Task: estimate the r²SCAN-D4/SMD//B3LYP-D4 result for scission of the silicon–oxygen bond of Si(OH)3-OB(OH)2, a cluster model of borosilicate glass, by OH⁻ accompanied by N(CH3)4⁺ in water (extra explicit H2O: 3, etchant: 1 mol/L, preassociated, mechanism: associative) (remark: this method missed its lab check).
Answer: Gibbs free energy of association of the separated reactants into the reactant complex at 25 °C -36.0 kJ/mol, ΔG‡(TS1) relative to separated reactants (Si–O formation + 2 H transfers, 25 °C) 17.6 kJ/mol, G(adduct intermediate) − G(separated reactants) at 25 °C -8.3 kJ/mol, ΔG‡(TS2) with respect to the separated reactants for Si–O bond scission at 25 °C 8.9 kJ/mol and ΔG_PC relative to isolated reactants (T = 25 °C) -38.9 kJ/mol

Task: estimate the ωB97M-V/SMD//B3LYP-D4 result for Ta–O bond cleavage in TaO(OH)2-OTaO(OH)2 (a cluster model of Ta2O5) by F⁻ in aqueous solution (6 additional explicit H₂O, etchant at 1 mol L⁻¹, path starting with binding of the new group at the metal center) (remark: this method missed its lab check; includes the metal's uptake of water; the metal may hold too few waters; forms with a further bridge, which can be much lower, were left out).
Answer: Gibbs free energy of association of the separated reactants into the reactant complex at 25 °C -106.1 kJ/mol, ΔG‡(TS1) vs. separated reactants (Ta–F formation, 25 °C) -88.0 kJ/mol, free-energy difference at 25 °C (first intermediate, with the bond intact and a non-water entering group attached to the metal, minus separated reactants) -139.4 kJ/mol, relative Gibbs energy of TS2 (hydrogen transfer, 25 °C, separated reactants as zero) -100.4 kJ/mol, second-intermediate free energy referenced to the free reactants (bond not yet broken, entering group other than water bonded to the metal, 25 °C) -123.4 kJ/mol and G_rel of the 3rd TS (Ta-O bond-breaking step, T = 25 °C, zero at isolated reactants) -83.4 kJ/mol

Task: estimate the PBE0-D3(BJ)/SMD//B3LYP-D4 result for the aqueous oxidation of the Si-Si bond of SiH(SiH3)F-SiH3 (a cluster model of silicon) by ClO⁻ (3 further explicit waters, etchant at 1 mol/L, multistep oxidation) (remark: this method missed its lab check).
Answer: Gibbs free energy of association of the separated reactants into the reactant complex at 25 °C 23.3 kJ/mol, G(adduct intermediate) − G(separated reactants) at 25 °C 2.0 kJ/mol, Gibbs energy of the second transition state relative to the separated reactants (Si-O forms, Si-Si breaks and O-Cl breaks, 25 °C) 25.9 kJ/mol and ΔG_PC relative to isolated reactants (T = 25 °C) -463.3 kJ/mol

Q: What does ωB97M-V/C-PCM//B3LYP-D4 give for Si-N bond scission by aqueous H3PO4 in Si(OH)3-NHSiH3 (a model cluster for Si3N4) (1 extra explicit H2O, etchant concentration 1 mol/L, stepwise via adduct) (remark: this method missed its lab check)?
A: The Gibbs free energy of association of the separated reactants into the reactant complex at 25 °C is 21.3 kJ/mol, the ΔG‡(TS1) vs. separated reactants (Si–O formation, 25 °C) is 38.2 kJ/mol, the G(adduct intermediate) − G(separated reactants) at 25 °C is -7.4 kJ/mol, the ΔG‡(TS2) with respect to the separated reactants for Si–N bond scission at 25 °C is 11.7 kJ/mol and the ΔG_PC relative to isolated reactants (T = 25 °C) is -34.5 kJ/mol.